Q: What does vdW-DF-C09 give for ReWS3Te (P21/m)?
A: The E_form is -0.65 eV atom⁻¹.